We ran PBEsol+DMFT on H6LiMnTl2 (#164) (pressure: 4 GPa) and found that its long-time d-shell moment in the paramagnet (maximum over sites) is 2.012 Bohr magnetons and its maximum instantaneous local moment of a d shell is 2.433 Bohr magnetons.
When Ru2Al3 (I4/mmm) (-1.5% uniaxial strain along [100]) is calculated with PBEsol+DMFT, the long-time d-shell moment in the paramagnet (maximum over sites) is 0.050 Bohr magnetons, the maximum instantaneous local moment of a d shell is 1.360 Bohr magnetons and the quasiparticle mass renormalisation is 1.080.
We ran PBEsol+DMFT on AlCo3Cu2 (#38) and found that its long-time d-shell moment in the paramagnet (maximum over sites) is 0.789 Bohr magnetons, its maximum instantaneous local moment of a d shell is 1.559 Bohr magnetons and its quasiparticle mass renormalisation is 2.319.
We ran PBEsol+DMFT on Au7Mn (#139) and found that its long-time d-shell moment in the paramagnet (maximum over sites) is 3.903 Bohr magnetons and its maximum instantaneous local moment of a d shell is 3.971 Bohr magnetons.
When Co2FeSi (Fm-3m) (+1.8% shear strain between [001] and [110]) is calculated with PBEsol+DMFT, the long-time d-shell moment in the paramagnet (maximum over sites) is 2.474 Bohr magnetons and the maximum instantaneous local moment of a d shell is 2.692 Bohr magnetons.
When MnPd2Pt9 (#123) is calculated with PBEsol+DMFT, the long-time d-shell moment in the paramagnet (maximum over sites) is 4.036 Bohr magnetons and the maximum instantaneous local moment of a d shell is 4.132 Bohr magnetons.
We ran PBEsol+DMFT on Hf2CoSi2 (C2/m) and found that its long-time d-shell moment in the paramagnet (maximum over sites) is 0.197 Bohr magnetons, its maximum instantaneous local moment of a d shell is 1.380 Bohr magnetons and its quasiparticle mass renormalisation is 1.188.
When LiPdPt4Sb (#123) is calculated with PBEsol+DMFT, the long-time d-shell moment in the paramagnet (maximum over sites) is 0.044 Bohr magnetons, the maximum instantaneous local moment of a d shell is 0.724 Bohr magnetons and the quasiparticle mass renormalisation is 1.015.
We ran PBEsol+DMFT on CuMg4O5 (#87) and found that its long-time d-shell moment in the paramagnet (maximum over sites) is 0.931 Bohr magnetons and its maximum instantaneous local moment of a d shell is 0.966 Bohr magnetons.
When Fe2S2SeTe (#6) (pressure: 4 GPa) is calculated with PBEsol+DMFT, the long-time d-shell moment in the paramagnet (maximum over sites) is 0.109 Bohr magnetons and the maximum instantaneous local moment of a d shell is 1.580 Bohr magnetons.
We ran PBEsol+DMFT on MnPd8 (I4/mmm) and found that its long-time d-shell moment in the paramagnet (maximum over sites) is 4.178 Bohr magnetons and its maximum instantaneous local moment of a d shell is 4.248 Bohr magnetons.
When A15 niobium-germanium is calculated with PBEsol+DMFT, the long-time d-shell moment in the paramagnet (maximum over sites) is 0.147 Bohr magnetons, the maximum instantaneous local moment of a d shell is 1.726 Bohr magnetons and the quasiparticle mass renormalisation is 1.117.
We ran PBEsol+DMFT on CoGePtSi (#26) (+5.4% shear, axes [001] and [100]) and found that its long-time d-shell moment in the paramagnet (maximum over sites) is 0.074 Bohr magnetons, its maximum instantaneous local moment of a d shell is 1.337 Bohr magnetons and its quasiparticle mass renormalisation is 1.178.
We ran PBEsol+DMFT on MnMoRuZn (#216) and found that its long-time d-shell moment in the paramagnet (maximum over sites) is 1.474 Bohr magnetons, its maximum instantaneous local moment of a d shell is 2.453 Bohr magnetons and its quasiparticle mass renormalisation is 2.274.
When NbSn (I4/mmm) (-0.8% uniaxial strain along [001]) is calculated with PBEsol+DMFT, the long-time d-shell moment in the paramagnet (maximum over sites) is 0.131 Bohr magnetons, the maximum instantaneous local moment of a d shell is 1.730 Bohr magnetons and the quasiparticle mass renormalisation is 1.124.
When AgAu2CoIn2 (#160) is calculated with PBEsol+DMFT, the long-time d-shell moment in the paramagnet (maximum over sites) is 1.750 Bohr magnetons and the maximum instantaneous local moment of a d shell is 1.905 Bohr magnetons.